LiZn2GaSe4 [I-42m]; r²SCAN; magnetic moment per atom: 0.00 μB per atom
yttrium platinum antimonide [F-43m, #216]; r²SCAN; magnetic moment per atom: 0.00 μB per atom
YFeSbO$_{6}$ [C2, #5]; r²SCAN; magnetic moment per atom: 0.00 μB per atom
Be$_{2}$Ge$_{2}$As$_{3}$P [C2, #5]; r²SCAN; magnetic moment per atom: 0.00 μB per atom
AgV$_{2}$O$_{6}$ [P-1, #2]; r²SCAN; magnetic moment per atom: 0.00 μB per atom
CdAlSbTe [R3m]; r²SCAN; magnetic moment per atom: 0.00 μB per atom
Cu3MgFe2O8 [C2/m]; r2SCAN+U; magnetic moment per atom: 0.00 μB per atom
Cu8Ge [I4/mmm]; r²SCAN; magnetic moment per atom: 0.00 μB per atom
dysprosium [P6$_{3}$/mmc, #194]; optB86b-vdW (remark: 4f moments left out); magnetic moment per atom: 0.00 μB per atom; vs measured: Dy (hcp, P63/mmc): saturation moment per atom 10 μB (0 K)
Sr$_{3}$Rh$_{2}$ [R-3, #148]; r²SCAN (remark: the magnetic order is undecided); magnetic moment per atom: 0.08 μB per atom
Sr$_{2}$CuO$_{2}$Cl [R-3m, #166]; r²SCAN; magnetic moment per atom: 0.00 μB per atom
Fe5Ga3 [I4/mmm]; r²SCAN; magnetic moment per atom: 1.57 μB per atom
CeCdV$_{2}$O$_{8}$ [I-4m2, #119]; r2SCAN+U; magnetic moment per atom: 0.00 μB per atom
ordered Sn$_{0.5}$Ge$_{0.5}$Te [Pm, #6]; r2SCAN+rVV10; magnetic moment per atom: 0.00 μB per atom
MgAu2Ga2 [Pmmn]; r2SCAN+rVV10; magnetic moment per atom: 0.00 μB per atom
HgAuTeF [P21/m]; r²SCAN; magnetic moment per atom: 0.00 μB per atom